Simulation summary

[DFT-r2SCAN] Cr15BiAcSr15O64 in P1: magnetic moment per atom = 0.00 Bohr magnetons per atom
[DFT-r2SCAN] Be2Ni3 in P4/mmm: bulk modulus = 202 GPa
[DFT-r2SCAN] Ta8Ba7O24 in I4/mmm: mass density = 8.61 g/cm3, signed distance to the hull of all other phases (positive above) = 25 meV per atom, cohesive energy (E_coh) = 6.93 eV per atom, electronic density of states at the Fermi level N(EF) = 0.21 per eV per atom
[DFT-r2SCAN] AgCuNb in P4/nmm: E_f = 0.06 eV per atom
[DFT-r2SCAN] potarite (PdHg) in P4/mmm: E_f = -0.23 eV per atom [expt.: formation enthalpy = -11.3 kcal/mol, or -0.245 eV/atom]
[DFT-r2SCAN] FeSi16C15 in Cm: average volume per atom = 10.6 Å3/atom
[the study of doping limits (r2SCAN, against HSE06's band edges)] Na4Li11Sr8CuSi8O32 in I-4: p-type doping limit above the VBM = -0.97 eV, EC − EF at the n-type doping limit = 3.50 eV
[DFT-r2SCAN] LuV31C31H in C2/m: average volume per atom = 9.0 Å3/atom
[DFT-PBEsol] SnCdPtPd in Cmcm, (101)-oriented surface: E_surf = 1.07 J/m^2
[r2SCAN+U] PtCo7As16O48 in C2/m: shear elastic modulus = 81 GPa, tensile modulus = 209 GPa
[r2SCAN+rVV10] GaRh4GeAs2 in Pm: average volume per atom = 15.1 Å3/atom
[band alignment in G0W0 (on r2SCAN's bands)] InH2F5 in P-1, (001)-oriented surface: ionization energy (G0W0) = 13.35 eV, electron affinity χ of the lowest-energy surface from G_0W_0 = 3.51 eV
[DFT-r2SCAN] AlPd7 in Fm-3m, B(i) center: B–host binding energy for a single guest atom = 0.83 eV, partial atomic volume of a single added B atom = 10.2 Å3, change in total magnetic moment of the cell on adding one B atom = 0.00 Bohr magnetons
[r2SCANh] PtBe15Se16 in C2/m: average volume per atom = 16.9 Å3/atom
[DFT-r2SCAN] Pd11Ba8 in R-3m: average volume per atom = 26.6 Å3/atom
[r2SCAN+rVV10] tetragonal Tb2Ge2O7 (remark: 4f moments left out): magnetic moment per atom = 0.00 Bohr magnetons per atom